Computed values

crystal & symmetry & theory & largest lasting moment of a d shell in the paramagnet [μB] & largest instantaneous moment of a d shell [μB] & mass enhancement of the quasiparticles \\
\hline
NbSiSe & P4/nmm & PBEsol+DMFT & 0.090 & 1.703 & 1.092 \\